Va_O^× (next to 1 Rh) in Ba4RhO6 (I4/mmm) (supercell of 33 atoms) was studied in r²SCAN, where its largest shift of a host atom equals 0.241 Å.
Va_Ge^× in Sr5Ge2Sb (Fmmm) (supercell of 32 atoms) was studied in r²SCAN, where its largest shift of a host atom equals 0.139 Å.